Computed values

compound; system; method; remark; result
O-deficient site (V_O) with 2 F added, close to the a-SiO2/a-InGaZnO4 interface; 6.4 Å into the amorphous InGaZnO4 from interface 1; HSE; "one site in one model; a nearby site is lower; a lower state of another sort isn't counted; a lower structure may be missing; not checked against measurements"; "passivation reaction energy (negative if exothermic) exchanging atoms with F2 molecules (Fermi level at mid-gap of amorphous InGaZnO4) -5.07 eV; passivation reaction energy (negative if exothermic) from 2 HF, releasing H2 (Fermi level at mid-gap of amorphous InGaZnO4) 0.74 eV"
O-deficient site (V_O) with 2 F added, close to the a-HfO2/a-In3GaZn2O8 interface; 0.5 Å into the amorphous In3GaZn2O8 from interface 1; r²SCAN; "one site in one model; a lower structure may be missing; not checked against measurements"; "passivation reaction energy (negative if exothermic) exchanging atoms with F2 molecules (Fermi level at mid-gap of amorphous In3GaZn2O8) -7.86 eV; passivation reaction energy (negative if exothermic) from 2 HF, releasing H2 (Fermi level at mid-gap of amorphous In3GaZn2O8) -2.23 eV"
defect complex of an oxygen vacancy and an added fluorine atom near the a-Al2O3/a-InGaZnO4 heterointerface; 2.0 Å into the amorphous Al2O3 from interface 1; HISS; "one site in one model; a lower structure may be missing; not checked against measurements"; "passivation reaction energy (negative if exothermic) exchanging atoms with F2 molecules (Fermi level at mid-gap of amorphous InGaZnO4) -4.01 eV; passivation reaction energy (negative if exothermic) from HF, releasing 1/2 H2 (Fermi level at mid-gap of amorphous InGaZnO4) -0.97 eV"